DFT results

rMGGAC run on BaLa2HfO6 in No. 146 finished: conduction-band effective mass = 0.70 mₑ